Simulation summary

[r2SCAN+rVV10] monoclinic K2TeBr6(011) slab: E_surf = 0.2 J/m^2
[HSE06] CaB2C6 in Fmm2: computed energy band gap = 1.1 eV